Calculated properties

Compound & Symmetry & Case & Functional & He atoms taken up per formula unit \\
\hline
La$_{2}$Sr$_{29}$O$_{32}$ & #65 & element: He & the filling of voids (a learned potential's choice of filling) & 1 \\